{"compound": "R-3 La4Ti3O12(10-14) on R-3c LaAlO3(01-12), fit 3", "method": "r2SCAN+rVV10", "smallest cross-interface atomic separation [Å]": 2.03}
{"compound": "film of As(0001) on SrF2(111)", "method": "r2SCAN+rVV10 with HSE06 band edges", "remark": "this method failed a lab check: a barrier's change between two metals on one substrate", "electron barrier height [eV]": 3.90, "hole barrier height [eV]": 5.17}